Calculated properties

elementary step Al(CH<sub>3</sub>)<sub>2</sub>ClF* + TiF<sub>3</sub>* → Ti(CH<sub>3</sub>)F<sub>3</sub>* + Al(CH<sub>3</sub>)ClF* on the Al-terminated (110) surface of γ-TiAl by RPBE//rev-vdW-DF2 (remark: this method puts whole depositions too far uphill; may include the slab's own magnetism) -> reaction energy (each species adsorbed separately) -0.35 eV
reaction Ru(cyclo[CH2CHCHCHCHCH])(PhEt)* → Ru(PhEt)* + cyclo[CH2CHCHCHCHCH]* on Ru(0001), PhEt: ethylbenzene by r2SCAN+rVV10//rev-vdW-DF2 (remark: this method puts whole depositions too far uphill) -> reaction energy (each species adsorbed separately) -0.74 eV